Calculated properties

When the reaction IrCl3* + H* → IrCl2* + HCl* on Ir(111) is calculated with RPBE//rev-vdW-DF2 (remark: only an estimate, as no saddle converged), the activation energy Ea (reference: reactants adsorbed separately) is 0.90 eV.
When an O atom (bonded to 3 In and 1 Ga; 2.94 Å from the defect) at an O vacancy holding two H (charge +2; as one H on metal and a hydroxyl; the missing O was bonded to 3 In; nearest metals In at 2.0 Å, In at 2.2 Å, In at 2.2 Å, Ga at 3.0 Å and Zn at 3.1 Å) in amorphous In-Ga-Zn oxide (In:Ga:Zn = 4:2:3) is calculated with r2SCAN meta-GGA (remark: not checked against measurements; a learned potential made the glass; without the cell's charged background, about 0.2 eV higher per unit of positive charge; with the core hole its sign may differ), the initial-state oxygen 1s core-electron binding energy minus its mean value in the film without defects is 0.82 eV and the initial-state contribution to the O 1s binding energy shift, referenced to the same atom with no defect present is 0.46 eV.
When an ordered monolayer of the thiol C12H10S (R-SH → RS* + H*, R = biphenyl-4-yl, H* on a surface anion) on bare Cu2O(111) (3.23 molecules per nm², 1 per cell) is calculated with BEEF-vdW on rev-vdW-DF2 geometries (remark: not checked against measurements; a non-stoichiometric surface may be more stable; includes a rearrangement of the surface), the energy of reaction per attached molecule starting from the unfunctionalised substrate and the gas (negative if downhill) is -2.05 eV.
We ran scalar-relativistic r2SCAN on the Ru–Re pair (neutral atoms, isolated) (lowest state found, referenced to the free atoms) (remark: not checked against measurements; lacks spin-orbit coupling, which matters here) and found that its two-body interaction energy at 1.1 Å separation is 135.2 eV, its two-body interaction energy at 1.2 Å separation is 79.56 eV, its two-body interaction energy at 1.3 Å separation is 45.54 eV, its two-body interaction energy at 1.4 Å separation is 24.75 eV, its two-body interaction energy at 1.5 Å separation is 12.21 eV and its two-body interaction energy at 1.6 Å separation is 4.823 eV.